Q: What does r2SCAN give for the ISF lying in the (111) plane of Au in Fm-3m, No. 225 (in a short supercell) (remark: this method missed its lab check on alloys)?
A: The fault energy per unit area is 30.5 mJ/m².

Q: What does r2SCAN on r2SCAN+rVV10 geometries give for a Cl atom (bonded to 3 Mo of the surface; one of 4 alike) of reacted MoCl5 (split into ClMo (on Mo) and 4 × Cl (on Mo)) on adsorbate-free Mo(110) (coverage 0.89 per nm²) (remark: other products may be lower)?
A: The ground-state Bader charge of Cl is -0.61 e, the Bader charge of Cl with the core hole (hole charge included) is -0.10 e and the core-hole-induced increase in the adsorbate's Bader electron count (overestimates CT) is 0.60.

Q: What does RPBE//rev-vdW-DF2 give for the reaction Ir(MeCp)(chd)* + O* → Ir(cyclo[CH2CHCHCHCHCH])(MeCp)* + OH* on Ir(211) (chd: 1,3-cyclohexadiene) (remark: this method puts whole depositions too far uphill; a pose with a barely broken bond is lower)?
A: The surface reaction energy ΔE, each adsorbate in its own cell is -0.97 eV.

Q: What does rev-vdW-DF2 give for the reaction AlH(N(CH3)2)* → Al(N(CH3)2)* + H* on Al-terminated Al3Ti(110)?
A: The r(Al···H) of the scissile bond in the transition structure is 2.33 Å, the modulus of the imaginary harmonic frequency of the transition structure on a rigid slab is 253 1/cm, the net atomic Bader charges summed over the adsorbate in the transition state is -1.41 e and the ΔZPE‡ (forward) is -0.04 eV.